Relaxed structures from a DFT study of an O vacancy near the interface of amorphous SiO2 on β-Ga2O3(-201)

They can include metastable forms and reference structures, such as a clean host or a free molecule. Learned potentials proposed many of the starting structures, and made any amorphous part.

A reaction's end (Ga60HO155Si33, charge +1), relaxed in r2SCAN:
249
Lattice="10.5862 0 0 0.3246 10.5813 0 0 0 27.0751" pbc="T T T"
Ga 4.103 6.853 0.31
Ga 8.001 0.611 0.374
Ga 10.271 2.906 0.643
Ga 1.766 4.78 0.697
O 9.789 1.123 0.844
O 3.519 5.183 0.858
O 5.828 7.191 0.91
O 8.057 9.412 0.902
O 1.433 3.045 1.132
O 8.973 6.55 1.053
O 2.08 0.341 1.228
Ga 6.383 8.856 1.327
O 10.772 8.9 1.271
O 6.95 1.652 1.423
O 3.045 8.016 1.398
O 4.123 2.393 1.486
O 6.296 4.491 1.47
O 5.143 10.128 1.535
O 9.081 3.87 1.591
O 0.845 5.993 1.704
Ga 4.561 4.104 2.222
Ga 0.162 0.093 2.278
Ga 5.324 1.228 2.347
Ga 7.447 3.252 2.309
Ga 6.585 6.123 2.333
Ga 9.04 8.479 2.275
Ga 2.484 2.108 2.412
Ga 1.485 7.566 2.436
Ga 3.533 9.623 2.425
Ga 9.698 5.481 2.538
O 7.205 8.019 2.989
O 0.8 1.533 3.321
O 1.717 9.332 3.343
O 9.536 10.07 3.274
O 2.989 3.692 3.413
O 7.957 5.335 3.45
O 5.088 5.695 3.408
O 10.045 7.31 3.42
O 3.499 0.758 3.474
O 5.785 2.886 3.467
O 6.366 0.121 3.665
O 8.528 2.295 3.673
O 10.719 4.405 3.744
O 4.538 8.562 3.705
O 2.321 6.564 3.81
Ga 8.041 0.615 4.179
Ga 10.234 2.7 4.177
Ga 1.851 4.84 4.227
Ga 4.05 6.891 4.277
Ga 6.202 9.06 4.274
Ga 1.552 9.438 5.233
Ga 3.433 0.944 5.313
Ga 5.597 3.095 5.268
Ga 7.766 5.252 5.285
Ga 9.932 7.364 5.282
O 5.103 1.432 5.92
O 7.278 3.581 5.878
O 9.454 5.692 5.883
O 1.022 7.798 5.881
O 3.216 9.862 5.889
O 0.061 0.047 6.035
O 6.581 6.435 6.044
O 8.729 8.552 6.017
O 7.892 0.736 6.068
O 2.277 2.146 6.093
O 10.109 2.829 6.053
O 4.44 4.272 6.087
O 1.689 4.931 6.097
O 3.846 7.049 6.128
O 6.015 9.189 6.108
Ga 8.326 2.475 7.033
Ga 10.515 4.575 7.045
Ga 6.107 0.375 7.149
Ga 0.702 1.568 7.068
Ga 2.915 3.676 7.105
Ga 5.044 5.807 7.108
Ga 2.086 6.687 7.09
Ga 7.198 7.958 7.108
Ga 4.233 8.816 7.147
Ga 9.395 10.075 7.072
O 9.513 1.265 8.095
O 1.121 3.32 8.111
O 8.962 3.993 8.115
O 3.265 5.426 8.14
O 0.541 6.084 8.122
O 5.444 7.556 8.118
O 2.673 8.226 8.141
O 7.609 9.702 8.128
O 6.823 1.883 8.225
O 4.866 10.366 8.166
O 6.07 4.722 8.334
O 8.244 6.864 8.294
O 10.398 8.995 8.306
O 1.678 0.548 8.386
O 3.929 2.625 8.417
Ga 7.76 5.184 8.819
Ga 9.953 7.29 8.808
Ga 1.509 9.433 8.877
Ga 3.378 0.957 8.993
Ga 5.617 3.058 9
Ga 9.049 1.607 9.886
Ga 1.03 3.502 9.919
Ga 3.124 5.556 9.995
Ga 5.279 7.659 9.976
Ga 7.416 9.854 10.004
O 9.099 10.452 10.447
O 4.827 5.952 10.501
O 6.988 8.107 10.454
O 0.36 1.857 10.632
O 2.67 3.868 10.608
O 7.705 5.173 10.716
O 9.817 7.363 10.659
O 4.164 8.885 10.71
O 1.318 9.494 10.731
O 3.105 1.104 10.828
O 10.419 4.585 10.827
O 1.98 6.759 10.788
O 5.695 3.181 10.871
O 5.976 0.38 10.957
Ga 8.796 3.729 11.335
H 10.652 2.185 11.506
Ga 10.178 9.261 11.545
Ga 8.013 6.995 11.592
Ga 0.386 6.211 11.746
Ga 5.73 4.869 11.822
Ga 2.675 8.29 11.778
Ga 1.546 0.551 11.979
Ga 3.451 2.765 12.047
Ga 4.65 10.377 11.973
Ga 6.267 1.845 12.224
O 8.645 8.703 12.419
O 6.409 6.393 12.638
O 10.392 0.173 12.677
O 4.169 4.358 12.843
O 0.713 7.893 12.831
O 2.964 9.894 12.773
O 4.6 1.524 12.89
O 1.818 2.272 12.91
O 9.085 6.062 12.905
O 1.393 5.139 12.974
O 3.678 7.207 13.002
O 9.648 2.944 13.056
O 6.849 3.536 13.176
O 5.663 9.319 13.213
O 7.471 0.735 13.365
Ga 9.213 1.213 13.544
Ga 7.435 9.471 13.498
Ga 3.071 5.632 13.59
Ga 0.726 3.566 13.658
Ga 5.406 7.555 13.729
Si 8.459 6.579 14.361
O 7.385 7.824 14.49
Si 0.558 7.895 14.457
Si 6.963 3.866 14.794
O 1.643 6.844 15.043
O 0.884 9.397 14.952
O 7.827 5.226 15.051
O 9.77 7.276 15.069
O 0.635 4.186 15.377
O 4.831 7.182 15.417
O 9.338 0.561 15.483
O 7.677 2.557 15.492
O 5.508 4.004 15.526
O 3.084 5.107 15.607
Si 1.444 5.465 15.909
Si 0.552 10.471 16.09
O 1.201 1.158 16.29
Si 8.104 1.3 16.396
O 3.26 2.781 16.421
Si 4.164 4.112 16.401
O 6.921 0.303 16.842
Si 4.86 8.025 16.751
O 3.926 9.383 16.803
O 6.397 8.465 17.116
Si 2.158 2.017 17.319
O 0.906 5.884 17.342
O 0.422 9.627 17.433
O 8.938 1.708 17.693
O 4.422 4.609 17.921
O 4.243 7.181 18.008
Si 6.776 9.764 17.985
O 3.056 1.062 18.229
O 8.089 4.116 18.158
O 1.307 2.96 18.325
Si 3.826 10.107 18.267
Si 10.731 6.262 18.725
O 9.112 6.413 18.671
Si 4.842 5.925 18.815
O 6.449 6.099 18.781
O 5.386 10.124 18.793
Si 8.455 2.712 18.864
Si 0.973 9.223 18.92
O 8.017 9.517 19.001
Si 7.878 5.443 19.077
O 2.567 9.446 19.079
O 0.726 7.667 19.216
O 7.083 2.155 19.527
Si 0.623 3.457 19.729
O 0.521 5.069 19.73
O 9.722 2.821 19.847
O 10.556 10.099 19.852
O 4.283 5.912 20.329
Si 9.005 9.785 20.275
O 7.887 4.952 20.615
Si 6.929 1.54 21.037
O 8.092 0.437 21.11
O 1.407 3.068 21.057
O 5.474 0.875 21.251
O 9.103 8.54 21.304
O 3.302 10.284 21.71
Si 4.382 5.6 21.94
Si 7.288 4.349 22.005
O 7.311 2.729 22.054
O 5.727 4.729 22.145
Si 4.128 0.815 22.153
O 3.544 2.301 22.168
Si 2.339 3.342 22.347
O 3.025 4.803 22.345
O 0.881 8.79 22.536
Si 9.821 8.653 22.767
Si 2.16 9.78 22.818
O 4.511 6.885 22.919
O 8.259 4.921 23.151
O 1.188 0.59 23.296
O 9.274 10.007 23.492
O 9.313 7.344 23.574
O 4.558 0.507 23.679
O 1.469 3.099 23.717
O 3.065 9.194 24.017
Si 8.261 6.216 24.125
O 6.724 6.632 24.252
Si 0.921 1.724 24.393
Si 5.216 7.183 24.385
Si 4.406 9.895 24.643
O 9.926 1.608 24.736
O 5.53 8.764 24.656
Si 8.997 0.249 24.885
O 8.717 5.79 25.599
O 4.274 6.68 25.584
O 7.678 0.729 25.656
O 1.668 1.429 25.817
O 9.932 9.707 25.907
O 4.086 10.479 26.121
O 0.232 7.234 26.307
O 1.811 9.375 26.336
Si 2.263 0.172 26.669
O 10.714 4.641 26.717
Si 0.375 8.785 26.692
Si 9.784 6.045 26.76

A reaction's end (Ga60HO155Si33, charge +1), relaxed in r2SCAN:
249
Lattice="10.5862 0 0 0.3246 10.5813 0 0 0 27.0751" pbc="T T T"
Ga 4.103 6.857 0.3
Ga 8.005 0.624 0.37
Ga 10.278 2.916 0.638
Ga 1.771 4.788 0.689
O 9.794 1.134 0.836
O 3.522 5.192 0.858
O 5.832 7.204 0.884
O 8.061 9.424 0.889
O 8.973 6.559 1.046
O 1.438 3.055 1.128
O 2.077 0.354 1.22
Ga 6.385 8.869 1.297
O 10.773 8.906 1.262
O 6.96 1.671 1.416
O 3.045 8.027 1.378
O 4.13 2.409 1.48
O 6.304 4.504 1.455
O 5.149 10.144 1.514
O 9.088 3.883 1.581
O 0.844 6.005 1.688
Ga 4.57 4.119 2.216
Ga 0.165 0.111 2.275
Ga 5.332 1.244 2.334
Ga 7.455 3.27 2.304
Ga 6.595 6.138 2.309
Ga 9.042 8.49 2.266
Ga 2.488 2.125 2.409
Ga 1.483 7.581 2.417
Ga 3.533 9.641 2.4
Ga 9.706 5.491 2.53
O 7.206 8.029 2.967
O 0.799 1.555 3.321
O 1.719 9.346 3.322
O 9.535 10.086 3.255
O 2.994 3.709 3.401
O 7.962 5.342 3.436
O 5.097 5.715 3.386
O 10.044 7.315 3.412
O 3.502 0.771 3.456
O 5.8 2.909 3.463
O 6.372 0.141 3.643
O 8.536 2.316 3.676
O 0.135 4.419 3.746
O 4.538 8.579 3.673
O 2.319 6.574 3.789
Ga 8.048 0.632 4.166
Ga 10.238 2.718 4.198
Ga 1.856 4.85 4.222
Ga 4.048 6.909 4.239
Ga 6.201 9.081 4.236
Ga 1.558 9.451 5.21
Ga 3.431 0.958 5.295
Ga 5.61 3.11 5.267
Ga 7.778 5.257 5.264
Ga 9.933 7.365 5.276
O 5.101 1.444 5.895
O 7.29 3.601 5.902
O 9.453 5.695 5.905
O 1.025 7.811 5.858
O 3.228 9.868 5.858
O 0.07 0.077 5.984
O 4.423 4.284 6.043
O 6.596 6.436 6.043
O 8.731 8.59 5.951
O 7.898 0.758 6.051
O 2.272 2.166 6.063
O 10.092 2.872 6.087
O 1.688 4.942 6.089
O 3.844 7.067 6.092
O 6.012 9.21 6.069
Ga 7.195 8.021 7.046
Ga 9.413 10.091 7.028
Ga 6.113 0.404 7.129
Ga 0.721 1.575 7.062
Ga 8.325 2.474 7.066
Ga 2.915 3.683 7.096
Ga 10.543 4.583 7.075
Ga 5.008 5.828 7.054
Ga 2.084 6.699 7.067
Ga 4.237 8.832 7.127
O 9.549 1.246 8.06
O 1.138 3.317 8.13
O 3.256 5.433 8.117
O 0.542 6.112 8.098
O 5.453 7.567 8.089
O 2.691 8.218 8.118
O 7.621 9.738 8.101
O 4.893 10.367 8.145
O 6.801 1.913 8.178
O 8.919 4.052 8.227
O 8.269 6.976 8.212
O 1.743 0.511 8.307
O 6 4.734 8.278
O 10.419 9.011 8.258
O 3.941 2.633 8.399
Ga 7.638 5.357 8.64
Ga 9.973 7.321 8.795
Ga 1.531 9.428 8.851
Ga 3.41 0.954 8.976
Ga 5.622 3.068 9.002
Ga 9.386 1.423 9.933
Ga 1.158 3.312 9.993
Ga 3.125 5.549 9.972
Ga 5.291 7.671 9.952
Ga 7.44 9.861 9.984
Ga 8.875 3.739 10.427
O 7.007 8.107 10.43
O 9.151 10.357 10.45
O 7.747 5.236 10.528
O 4.835 5.956 10.472
O 0.537 1.686 10.558
O 2.77 3.85 10.629
O 9.832 7.317 10.643
O 10.531 4.534 10.737
O 4.178 8.895 10.683
O 1.316 9.427 10.69
O 3.204 1.125 10.806
O 1.996 6.738 10.791
O 5.803 3.201 10.875
O 6.038 0.388 10.979
Ga 8.037 6.954 11.556
Ga 10.212 9.176 11.568
Ga 0.402 6.145 11.711
Ga 2.677 8.318 11.742
Ga 5.721 4.873 11.792
Ga 1.486 0.636 11.881
Ga 4.641 10.4 11.953
Ga 3.494 2.76 12.087
Ga 6.318 1.844 12.257
O 8.651 8.651 12.423
O 6.429 6.363 12.599
O 10.404 0.102 12.687
O 2.922 9.954 12.693
O 0.704 7.855 12.822
O 4.645 1.527 12.907
O 1.871 2.265 12.949
O 4.207 4.37 12.877
O 9.079 6.016 12.896
O 1.405 5.11 12.972
O 3.676 7.22 12.978
O 5.646 9.3 13.184
O 6.914 3.461 13.267
O 7.477 0.684 13.413
O 9.677 2.835 13.389
H 8.909 3.44 13.402
Ga 7.417 9.425 13.464
Ga 9.235 1.04 13.616
Ga 3.074 5.651 13.586
Ga 0.822 3.533 13.712
Ga 5.41 7.532 13.702
Si 8.448 6.538 14.344
Si 0.543 7.859 14.447
O 7.365 7.779 14.472
Si 6.939 3.824 14.87
O 1.647 6.822 15.028
O 0.865 9.357 14.963
O 7.824 5.187 15.066
O 9.758 7.237 15.06
O 0.659 4.184 15.411
O 4.819 7.17 15.391
O 9.318 0.488 15.543
O 7.653 2.53 15.598
O 5.487 3.98 15.581
O 3.092 5.105 15.645
Si 1.459 5.468 15.936
Si 0.546 10.405 16.126
O 1.184 1.102 16.322
O 3.224 2.753 16.424
Si 4.135 4.08 16.439
Si 8.091 1.251 16.456
Si 4.851 7.986 16.742
O 3.915 9.343 16.819
O 6.899 0.263 16.886
O 6.387 8.42 17.121
Si 2.146 1.972 17.336
O 0.912 5.912 17.358
O 0.43 9.544 17.457
O 8.943 1.641 17.749
O 4.389 4.551 17.968
O 4.237 7.123 17.988
Si 6.762 9.708 18.008
O 3.065 1.024 18.235
O 8.146 4.088 18.169
O 1.296 2.914 18.341
Si 3.821 10.064 18.284
Si 10.728 6.246 18.749
O 9.109 6.405 18.686
Si 4.838 5.885 18.82
O 6.447 6.038 18.76
O 5.375 10.06 18.822
Si 8.472 2.684 18.892
Si 0.971 9.183 18.958
O 8.006 9.462 19.018
Si 7.886 5.414 19.079
O 2.564 9.414 19.106
O 0.726 7.632 19.286
O 7.078 2.167 19.54
Si 0.626 3.423 19.746
O 0.512 5.032 19.729
O 9.729 2.781 19.89
O 10.545 10.078 19.861
O 4.295 5.912 20.339
Si 8.993 9.761 20.284
O 7.882 4.933 20.62
Si 6.92 1.537 21.042
O 8.07 0.42 21.102
O 1.436 3.05 21.061
O 5.456 0.888 21.236
O 9.097 8.525 21.321
O 3.291 10.298 21.715
Si 4.387 5.599 21.949
Si 7.287 4.337 22.015
O 7.309 2.716 22.069
Si 4.128 0.815 22.162
O 3.551 2.303 22.227
O 5.727 4.72 22.158
Si 2.344 3.345 22.364
O 3.026 4.808 22.351
O 0.878 8.795 22.547
Si 9.818 8.65 22.78
Si 2.156 9.786 22.827
O 4.519 6.889 22.921
O 8.261 4.917 23.154
O 1.188 0.593 23.313
O 9.264 10.008 23.49
O 9.316 7.341 23.589
O 4.594 0.473 23.668
O 1.45 3.113 23.72
O 3.071 9.191 24.014
Si 8.262 6.21 24.13
O 6.725 6.63 24.254
Si 0.905 1.737 24.395
Si 5.216 7.173 24.394
Si 4.41 9.89 24.648
O 9.909 1.618 24.725
O 5.522 8.748 24.702
Si 8.985 0.256 24.88
O 8.714 5.782 25.604
O 4.264 6.651 25.576
O 7.668 0.735 25.653
O 1.646 1.451 25.823
O 9.929 9.718 25.9
O 4.074 10.507 26.108
O 0.227 7.244 26.295
O 1.806 9.39 26.324
Si 2.252 0.19 26.661
O 10.722 4.649 26.708
Si 0.372 8.794 26.683
Si 9.788 6.05 26.757

A reaction's end (Ga60HO155Si33, charge +1), relaxed in r2SCAN:
249
Lattice="10.5862 0 0 0.3246 10.5813 0 0 0 27.0751" pbc="T T T"
Ga 4.105 6.843 0.31
Ga 8.004 0.6 0.375
Ga 10.273 2.896 0.643
Ga 1.768 4.77 0.694
O 9.791 1.113 0.843
O 3.521 5.172 0.855
O 5.831 7.18 0.907
O 8.061 9.4 0.898
O 1.435 3.035 1.129
O 8.979 6.543 1.055
O 2.079 0.331 1.224
Ga 6.387 8.845 1.32
O 10.776 8.889 1.268
O 6.954 1.643 1.422
O 3.045 8.005 1.395
O 4.125 2.385 1.481
O 6.302 4.483 1.467
O 5.146 10.117 1.526
O 9.082 3.864 1.585
O 0.848 5.981 1.702
Ga 4.565 4.095 2.219
Ga 0.165 0.082 2.277
Ga 5.326 1.218 2.341
Ga 7.451 3.244 2.308
Ga 6.59 6.113 2.334
Ga 9.046 8.462 2.269
Ga 2.485 2.099 2.408
Ga 1.488 7.553 2.437
Ga 3.536 9.612 2.418
Ga 9.704 5.467 2.539
O 7.211 8.006 2.984
O 0.803 1.523 3.321
O 1.72 9.32 3.34
O 9.538 10.056 3.267
O 2.993 3.682 3.411
O 5.09 5.684 3.404
O 10.053 7.295 3.421
O 3.499 0.746 3.462
O 5.79 2.878 3.462
O 7.964 5.322 3.452
O 6.367 0.109 3.654
O 8.537 2.287 3.669
O 0.138 4.39 3.746
O 4.542 8.548 3.694
O 2.322 6.551 3.813
Ga 8.043 0.607 4.16
Ga 10.241 2.687 4.19
Ga 1.855 4.825 4.234
Ga 4.053 6.878 4.275
Ga 6.203 9.047 4.262
Ga 1.564 9.426 5.229
Ga 3.423 0.94 5.299
Ga 5.597 3.091 5.263
Ga 7.781 5.23 5.288
Ga 9.946 7.336 5.284
O 5.096 1.421 5.892
O 7.283 3.563 5.876
O 9.465 5.669 5.896
O 1.026 7.794 5.89
O 3.234 9.848 5.874
O 0.073 0.036 6.029
O 6.59 6.416 6.039
O 8.743 8.526 6.018
O 7.898 0.717 6.051
O 2.273 2.147 6.075
O 10.109 2.814 6.066
O 4.444 4.264 6.088
O 1.692 4.925 6.102
O 3.856 7.039 6.125
O 6.029 9.172 6.096
Ga 8.323 2.458 7.044
Ga 9.409 10.062 7.042
Ga 6.113 0.37 7.099
Ga 0.715 1.564 7.076
Ga 2.912 3.668 7.111
Ga 10.528 4.558 7.08
Ga 5.053 5.793 7.109
Ga 2.094 6.674 7.089
Ga 7.208 7.929 7.095
Ga 4.241 8.805 7.141
O 9.512 1.232 8.095
O 1.138 3.313 8.129
O 8.967 3.967 8.134
O 3.275 5.42 8.141
O 0.544 6.094 8.122
O 5.45 7.546 8.112
O 2.679 8.213 8.136
O 7.621 9.692 8.099
O 6.8 1.869 8.183
O 4.909 10.344 8.172
O 1.737 0.495 8.313
O 6.086 4.718 8.34
O 8.247 6.846 8.306
O 10.362 9.016 8.345
O 3.939 2.616 8.399
Ga 9.952 7.29 8.813
Ga 7.775 5.163 8.851
Ga 1.505 9.421 8.854
Ga 3.403 0.944 8.98
Ga 5.623 3.049 8.987
Ga 9.261 1.686 9.896
Ga 7.255 9.857 9.897
Ga 1.071 3.364 9.986
Ga 3.12 5.54 9.993
Ga 5.265 7.636 9.972
O 6.978 8.108 10.43
O 0.444 1.732 10.521
O 4.826 5.938 10.504
O 8.965 10.535 10.531
O 2.701 3.861 10.625
O 7.747 5.157 10.745
O 9.835 7.333 10.675
O 4.177 8.894 10.698
O 1.282 9.447 10.698
O 3.144 1.133 10.803
O 10.478 4.555 10.836
O 2.002 6.764 10.8
O 5.946 0.394 10.943
O 5.725 3.195 10.857
H 8.313 0.184 11.423
Ga 8.884 3.696 11.373
Ga 8.01 6.988 11.584
Ga 0.425 6.164 11.722
Ga 10.284 9.104 11.669
Ga 5.752 4.874 11.83
Ga 2.689 8.334 11.752
Ga 1.431 0.68 11.853
Ga 4.592 10.432 11.97
Ga 3.446 2.791 12.079
Ga 6.255 1.888 12.204
O 8.617 8.736 12.366
O 6.397 6.43 12.622
O 10.335 0.153 12.656
O 2.874 9.982 12.686
O 4.607 1.553 12.902
O 1.822 2.296 12.925
O 4.181 4.39 12.857
O 9.075 6.094 12.924
O 0.696 7.878 12.864
O 1.406 5.163 13.002
O 3.655 7.26 13.016
O 7.527 0.743 13.218
O 9.597 3.022 13.17
O 6.819 3.564 13.186
O 5.639 9.364 13.213
Ga 7.416 9.487 13.478
Ga 9.253 1.268 13.562
Ga 3.085 5.664 13.6
Ga 0.726 3.577 13.652
Ga 5.393 7.59 13.715
Si 8.446 6.595 14.373
Si 0.546 7.894 14.497
O 7.385 7.857 14.477
Si 6.95 3.88 14.8
O 0.871 9.406 14.956
O 7.801 5.247 15.064
O 1.639 6.857 15.074
O 9.753 7.286 15.101
O 0.65 4.187 15.385
O 4.839 7.192 15.405
O 9.325 0.57 15.478
O 7.651 2.546 15.473
O 5.504 4.007 15.549
O 3.091 5.126 15.622
Si 1.448 5.464 15.924
Si 0.54 10.48 16.094
O 1.186 1.167 16.296
Si 8.092 1.308 16.397
O 3.246 2.793 16.426
Si 4.157 4.118 16.415
Si 4.859 8.026 16.746
O 6.915 0.304 16.841
O 3.924 9.384 16.798
O 6.394 8.465 17.116
Si 2.147 2.025 17.322
O 0.907 5.878 17.358
O 0.407 9.633 17.435
O 8.93 1.722 17.688
O 4.416 4.607 17.939
O 4.238 7.178 17.998
Si 6.77 9.765 17.986
O 3.05 1.064 18.223
O 8.075 4.122 18.16
O 1.3 2.963 18.336
Si 3.819 10.11 18.26
Si 10.726 6.263 18.734
O 9.106 6.415 18.676
Si 4.835 5.93 18.82
O 6.442 6.109 18.791
O 5.379 10.125 18.79
Si 8.445 2.719 18.865
Si 0.964 9.228 18.92
O 8.011 9.521 19.002
Si 7.87 5.449 19.082
O 2.559 9.448 19.07
O 0.717 7.672 19.219
O 7.077 2.153 19.525
Si 0.614 3.461 19.738
O 0.513 5.073 19.745
O 9.712 2.825 19.849
O 10.55 10.104 19.854
O 4.273 5.925 20.333
Si 8.999 9.787 20.277
O 7.882 4.952 20.618
Si 6.922 1.54 21.036
O 8.084 0.436 21.113
O 1.395 3.068 21.066
O 5.466 0.875 21.245
O 9.1 8.539 21.302
O 3.296 10.283 21.706
Si 4.375 5.603 21.941
Si 7.28 4.349 22.007
Si 4.122 0.814 22.15
O 7.301 2.729 22.053
O 5.72 4.73 22.141
O 3.537 2.301 22.167
O 3.019 4.803 22.345
Si 2.334 3.341 22.351
O 0.879 8.786 22.534
Si 9.818 8.648 22.766
Si 2.156 9.778 22.816
O 4.508 6.886 22.922
O 8.252 4.916 23.153
O 1.184 0.588 23.294
O 9.271 10.001 23.491
O 9.312 7.337 23.571
O 4.557 0.504 23.673
O 1.467 3.096 23.723
O 3.064 9.192 24.013
Si 8.259 6.212 24.127
O 6.722 6.631 24.253
Si 0.916 1.72 24.393
Si 5.215 7.182 24.387
Si 4.404 9.894 24.64
O 9.921 1.603 24.734
O 5.527 8.762 24.659
Si 8.996 0.241 24.885
O 8.716 5.786 25.6
O 4.272 6.674 25.584
O 7.677 0.718 25.657
O 1.661 1.422 25.817
O 9.938 9.7 25.903
O 4.084 10.48 26.116
O 0.234 7.226 26.304
O 1.815 9.365 26.333
Si 2.261 0.166 26.666
O 10.716 4.633 26.714
Si 0.378 8.776 26.689
Si 9.787 6.037 26.76
